First-principles data

r²SCAN ΔSCF run on amorphous InGaZnO_x (In/Ga/Zn molar ratio 1/3/2), O atom (neighbours Ga at 1.84 Å (which has 4 O), Ga at 1.85 Å (4 O), Zn at 1.97 Å (4 O)), non-defective cell, melt-quench realization 2 (remark: not checked against measurements; a learned potential made the glass) finished: O 1s core-level binding energy shift relative to the O average in the defect-free film = 0.58 eV
r²SCAN-D4//ωB97X-D3(BJ) run on gas-phase dissociative ionization e⁻ + Te(NH2)(NEtMe) → Te(NH2)⁺ + NEtMe + 2 e⁻ (remark: not checked against measurements; a ground state's spin is unsure) finished: thermochemical threshold at 0 K = 9.67 eV
r²SCAN-D4/SMD//B3LYP-D4 run on Ge-Ge bond breaking by HF in aqueous germanium etching (cluster model GeF₃-GeH₃), 3 additional explicit H₂O, etchant at 1 mol L⁻¹, associative reaction path (remark: this method missed its lab check; ωB97M-V's barriers for Ge and SiGe are far above those from measured etch rates) finished: effective activation Gibbs energy at 25 °C (maximum rise above the lowest preceding minimum, reactants included) = 154.5 kJ mol⁻¹, log10 of the reaction rate per bond in 1/s from the Eyring equation at 25 °C with 1 M etchant = -14.3
HSE06 on r²SCAN geometries run on amorphous InGaZnO_x (In/Ga/Zn molar ratio 1/1/2), O atom (bonded to 1 In, 1 Ga and 1 Zn; 3.31 Å from the defect) at interstitial H (charge +1; as a hydroxyl; nearest metals Zn at 2.3 Å, In at 2.6 Å, In at 2.8 Å, Ga at 2.8 Å and Zn at 3.3 Å) (remark: such values missed their lab check; a learned potential made the glass) finished: ¹⁷O quadrupole coupling constant (C_Q) = 3.95 MHz
r²SCAN+rVV10 run on Ti-doped polar orthorhombic Hf₀.₅Zr₀.₅O₂ (Pca2₁) with Ti on 18.8% of cation sites, no applied stress, random alloy modelled by one Hf₁₃Zr₁₃Ti₆O₆₄ SQS, single-domain, axis convention: 1 the longest axis, 3 parallel to P on the fluorite-referenced branch (remark: not checked against measurements) finished: stiffness tensor element c44 = 81 GPa, stiffness tensor element c55 = 63 GPa, stiffness tensor element c66 = 116 GPa
r2SCAN meta-GGA run on 4H-SiC [P63mc], Mg on Si's site next to Mg on Si's site, 4H polytype, charge -1, C1 but nearly Cs symmetry, local vibrational mode: the 3rd highest of 3, mostly of atoms other than the defect's Mg, in a phonon gap (remark: the ground state's spin is unsure) finished: kinetic energy fraction of the mode localized on a C neighbor at 2.13 Å from the defect Mg = 0.61, mode kinetic energy fraction on the top contributor of 3 nearby Si atoms = 0.07, normalized kinetic energy distribution (KED) weight of the Si atom contributing 2nd most to the mode out of 3 nearby = 0.07, squared amplitude of the normalized mass-weighted eigenvector on a nearby Si atom (3rd largest value among 3 such atoms) = 0.06, proportion of the vibrational mode's kinetic energy localised on the magnesium of the defect = 0.04
CCSD(T)//ωB97X-D3(BJ) run on process BHF₂(g) + e⁻ → BF₂(g) + H⁺(g) + 2e⁻ (remark: not checked against measurements) finished: thermochemical threshold at 0 K = 18.24 eV
r²SCAN+rVV10 run on amorphous SiO₂ with 4.1 OH/nm², pentakis(dimethylamido)tantalum adsorbed on a full inhibitor layer of acetic acid (bound by AcOH + OH* → C2H3O2* + H2O; 3.4 per nm²), less one molecule per cell,, 1.45 nm² periodic slab model (remark: one patch of a glass that a learned potential made; the slab has a lower form) finished: nearest-neighbor distance from the molecule's H to surface Si = 2.98 Å, h(Ta) of the precursor above the uppermost heavy atom of the unperturbed layer = 0.9 Å, total Bader charge of the adsorbed molecule = 0.03 e